crystal	system	method	remark	result
bare amorphous InGaZnO4	surface In atom (bonded to 4 O, and to N of the adsorbate; 1.1 Å below the adsorbate-free surface's top heavy atom) beside intact adsorbed Zr(NMe2)4, coverage 0.86 per nm²	r²SCAN+rVV10	one small patch, and a learned potential made the glass; partly dissociated, with a bond stretched by over 18%	shortest In–O bond length 2.00 Å; In-O bond length (max) 2.34 Å; r(In_surf–N_ads) 2.20 Å
OH-terminated α-cristobalite SiO2(101) with 4.9 single Si-OH groups per nm²	band of the Si-O stretch of OH bonded to Si (mixed with the motion of the slab's own bonds; the higher in wavenumber of 2 such; one mode per cell) at the reacting site after the step O-H* + SiMe2(NMe2)2 → O-SiMe(NMe2)2* + CH4, simulation cell of 1.6 nm²	GGA-PBEsol	the product may have lower forms	avg. bond length (stretching bonds) 1.626 Å